Computed values

Task: estimate the SevenNet-0 (machine-learned potential) result for NaBiO3 (sodium bismuthate) (R3c, No. 161) (initial space group R3c).
Answer: elastic Debye temperature 367.7 K

Q: What does PBEsol give for hexagonal close-packed aluminum?
A: The elastic Debye temperature is 378.8 K.
In the lab, Al (phase not stated) shows a Debye temperature of 428 K (low temperature limit).

Task: estimate the MACE-MPA-0 (machine-learned potential) result for In2Al3NAs4 (Cm, No. 8).
Answer: elastic Debye temperature 297.6 K

Task: estimate the PBEsol result for beta-cobalt.
Answer: elastic Debye temperature 529.3 K
As measured, it has a Debye temperature of 410 K (cubic).

Task: estimate the PBE result for rock-salt InN (Fm-3m).
Answer: elastic Debye temperature 482.8 K
When InN (P63mc) is measured, the Debye temperature is 660 K (calorimetric, fit over narrow temperature range, heat capacity Debye fit).

Q: What does MEAM (force field) give for α-titanium (P63/mmc, No. 194)?
A: The elastic Debye temperature is 406.9 K.
When it is measured, the Debye temperature is 420 K (low-temperature value).

Q: What does PBE give for TlInSSe (R3m, No. 160)?
A: The elastic Debye temperature is 196.4 K.

Q: What does r2SCAN give for AlIn3AsSb3 (R3m, No. 160)?
A: The elastic Debye temperature is 232.1 K.

Q: What does PBE give for ordered Hf0.5Ti0.5N (Pmmn, No. 59)?
A: The elastic Debye temperature is 575.4 K.

Q: What does r2SCAN+D4 give for bcc antimony?
A: The elastic Debye temperature is 210.3 K.
In experiments on Sb (R-3m), the Debye temperature is 211 K (low-temperature value).

Q: What does PBEsol give for VNiP (F-43m, No. 216)?
A: The elastic Debye temperature is 363.8 K.

Q: What does LDA give for ordered Si0.5Ge0.5 (P-6m2, No. 187)?
A: The elastic Debye temperature is 452.0 K.

Task: estimate the PBEsol result for Pd3Fe (Pm-3m, No. 221) (at the lattice parameters of Ni3Fe).
Answer: elastic Debye temperature 567.8 K

Q: What does MACE-MPA-0 (machine-learned potential) give for GeSn2N4 (Pm)?
A: The elastic Debye temperature is 341.5 K.

Task: estimate the LDA result for VFe (Pm-3m).
Answer: elastic Debye temperature 377.8 K

Q: What does r2SCAN give for In2AlSb3 (P3m1, No. 156)?
A: The elastic Debye temperature is 228.3 K.

Q: What does PBE give for L10 titanium aluminide?
A: The elastic Debye temperature is 555.3 K.

Task: estimate the GFN1-xTB (tight binding) result for AlGa5N6 (Cm, No. 8).
Answer: elastic Debye temperature 459.2 K

Q: What does PBE give for InAl2As3 (P3m1)?
A: The elastic Debye temperature is 317.6 K.

Task: estimate the PBEsol result for HfGe4SiN8 (R3m).
Answer: elastic Debye temperature 629.9 K

Q: What does PBE give for AlInO3 (R-3c, No. 167)?
A: The elastic Debye temperature is 521.8 K.

Q: What does PBEsol give for CsPbBrCl2 (P4/mmm, No. 123)?
A: The elastic Debye temperature is 148.4 K.

Task: estimate the MACE-MPA-0 (machine-learned potential) result for Al3NP2 (C222).
Answer: elastic Debye temperature 531.5 K

Q: What does PBE give for cubic chromium nitride (remark: not the ground state)?
A: The elastic Debye temperature is 648.8 K.